Calculated properties

At the HSE06 level, KNa2AgO2 in I4mm shows a calculated smallest direct gap of 3.684 eV.

According to PBEsol, BaMoS3 in P63/mmc has a volume of 22.0 Å³/atom.

According to PBE, ordered Hf0.5Ti0.5S2 in Cmmm has a lowest optical phonon at the zone centre (negative if imaginary) of -62.92 cm⁻¹.

At the LAK level, TaNbRu6 in P4/mmm (remark: doubtful: it includes the strain energy of another functional's geometry) shows a formation energy of -0.07 eV/atom.

According to PBE, Fe2Co2Ni in C2/m (at a pressure of 2.5 GPa) has a density of states within about 0.2 eV of the Fermi level of 0.938 states/eV per atom, a spin polarisation near the Fermi level of -63.05 % and a largest spin moment on one atom of 2.578 μB.

At the PBEsol level, Pd in Fm-3m shows a density of states within about 0.2 eV of the Fermi level of 2.153 states/eV per atom and a mean Fermi velocity of 2.942 10⁵ m/s.

According to PBE, ordered Ge0.5Sn0.5TaC in P3m1 ((0001) biaxial strain, ε = -1%) has a calculated band gap of 0.00 eV.

According to PBE, SrMgBr4 in R-3m has a calculated smallest direct gap of 3.130 eV.

At the PET-OMat-S (machine-learned potential) level, Ga6Al2N7P in Cm shows a bulk modulus of 149 GPa.

According to WC, LuPb2 in I4/mmm has a density of states within about 0.2 eV of the Fermi level of 0.881 states/eV per atom.

According to PBEsol, Zr2CSn MAX phase has a volume of 17.6 Å³/atom.

At the SevenNet-0 (machine-learned potential) level, GeSi2O6 in C222 (-2.25% (001) biaxial strain, out-of-plane dimension fixed) shows an energy relative to the unstrained cell of 11.60 meV/atom and a mean in-plane stress, positive in tension of -5.684 GPa.